Calculated properties

Experimentally, MoTe2 (2H, P63/mmc) has a band gap of 1.0 eV (indirect, bulk). vdW-DF3-opt2 gives MoTe2 [P-6m2] a calculated band-gap energy of 0.89 eV.